Calculated properties

ordered GaTe0.5S0.5, neutral S vacancy (V_S) in a sheet, calculated in a cell of 32 atoms; r2SCAN+D3(BJ)-ATM; ionisation energy: 5.47 eV
WTiO4 (P21212), (010) surface, 9.9 Å film; r2SCAN meta-GGA; ionisation energy: 5.17 eV
rhombohedral AlInPSb (R3m), (11-20)-oriented surface, 10.5 Å slab; HSE06 hybrid DFT; ionisation energy: 5.04 eV
tetragonal PtCs2F4Cl2 (I4/mmm), (100)-oriented surface, 3.5 Å slab; MGGAC; ionisation energy: 7.15 eV
rhombohedral TlAgO2 (R-3m), (11-20)-oriented surface, 8.6 Å slab; MGGAC; ionisation energy: 5.27 eV
orthorhombic Sr2OTe (Cmcm), (010)-oriented surface, 14.6 Å slab; r2SCAN meta-GGA; ionisation energy: 2.51 eV
orthorhombic barium metaniobate (BaNb2O6) (Pbam), (100)-oriented surface, 6.1 Å slab; HSEsol; ionisation energy: 6.69 eV
hexagonal Ca3SeC3 (P-6m2), (11-20)-oriented surface, 8.1 Å slab; TASK; ionisation energy: 2.88 eV
tetragonal ordered In0.75Ga0.25P (I-42m), (100)-oriented surface, 11.5 Å slab; r2SCAN+D3(BJ)-ATM; ionisation energy: 5.51 eV
HfZrSSe3 (Cm), sheet, 3 layers; mBEEF (remark: doubtful); ionisation energy: 6.29 eV
rhombohedral Bi2Te3 (R-3m), sheet, 3 layers; HSE06 hybrid DFT; ionisation energy: 5.36 eV [experimental value: Bi2Te3 (R-3m): ionisation energy 5.3 eV (photoemission threshold)]
rhombohedral AgBr3 (R-3m), (11-20)-oriented surface, 8.4 Å slab; r2SCAN meta-GGA; ionisation energy: 6.59 eV